DFT results

r2SCAN run on InGaZnO4 (amorphous), Ga atom (bonded to 4 O; 2.98 Å from the defect) at interstitial H (charge -1; as a hydroxyl; nearest metals Zn at 2.5 Å, Ga at 2.6 Å, Ga at 2.6 Å, Zn at 2.7 Å and In at 3.0 Å) (remark: such values missed their lab check; a learned potential made the glass; it may ionize in a larger cell; metals trap two of the electrons, and in HSE06 such forms are almost never as stable as charge +1; includes a lasting rearrangement of the glass) finished: quadrupole coupling C_Q of ⁷¹Ga = 18.8 MHz, field-gradient asymmetry η = 0.44